Formula; Symmetry; Functional; Result
LiCoAs; P4/nmm; r2SCAN meta-GGA; position of the lowest plasmon resonance 17.29 eV
PdHf2H2; I4/mmm; r2SCAN meta-GGA; position of the lowest plasmon resonance 16.17 eV
Pt4Sr2P3; I-4m2; r2SCAN meta-GGA; "position of the lowest plasmon resonance 14.60 eV; bandwidth of hyperbolic dispersion 0.04 eV"
AlFe2Si; P4/mmm; r2SCAN meta-GGA; "position of the lowest plasmon resonance 23.20 eV; bandwidth of hyperbolic dispersion 0.00 eV"
InSc6S4; Cmcm; r2SCAN meta-GGA; position of the lowest plasmon resonance 12.26 eV
PtB; R-3m; r2SCAN meta-GGA; "position of the lowest plasmon resonance 22.10 eV; bandwidth of hyperbolic dispersion 0.00 eV"
Pd5BaAs2; Immm; r2SCAN meta-GGA; "position of the lowest plasmon resonance 18.76 eV; bandwidth of hyperbolic dispersion 0.00 eV"
Rh2Zr4N; Fd-3m; r2SCAN meta-GGA; position of the lowest plasmon resonance 12.83 eV
Al4Co5Si; P4/mmm; r2SCAN meta-GGA; "position of the lowest plasmon resonance 20.85 eV; bandwidth of hyperbolic dispersion 0.00 eV"
NpPtK2O6; I4/mmm; r2SCAN meta-GGA; "position of the lowest plasmon resonance 23.45 eV; bandwidth of hyperbolic dispersion 0.16 eV"
Ni16Zr6Si7; Fm-3m; r2SCAN meta-GGA; position of the lowest plasmon resonance 18.73 eV
Sc3Ru3Ge2B; P-62m; r2SCAN meta-GGA; "position of the lowest plasmon resonance 15.43 eV; bandwidth of hyperbolic dispersion 0.06 eV"
Ru2AuAl3; Cmmm; r2SCAN meta-GGA; "position of the lowest plasmon resonance 19.00 eV; bandwidth of hyperbolic dispersion 0.00 eV"
Co23B6; Fm-3m; r2SCAN meta-GGA; position of the lowest plasmon resonance 17.41 eV
cubic CoSe2; Pa-3; r2SCAN meta-GGA; position of the lowest plasmon resonance 21.59 eV
AlW2TiC2; P63/mmc; r2SCAN meta-GGA; "position of the lowest plasmon resonance 23.42 eV; bandwidth of hyperbolic dispersion 0.00 eV"
Mg3Pd; P63cm; r2SCAN meta-GGA; position of the lowest plasmon resonance 11.19 eV
RuSi; P21/c; r2SCAN meta-GGA; "position of the lowest plasmon resonance 22.77 eV; bandwidth of hyperbolic dispersion 0.00 eV"
AuSc2; Pnma; r2SCAN meta-GGA; position of the lowest plasmon resonance 12.27 eV
B2 RuAl; Pm-3m; r2SCAN meta-GGA; position of the lowest plasmon resonance 20.77 eV
AgIrY2C; P4/mmm; r2SCAN meta-GGA; position of the lowest plasmon resonance 7.95 eV
PdRu2Sc3; P4/mmm; r2SCAN meta-GGA; position of the lowest plasmon resonance 10.79 eV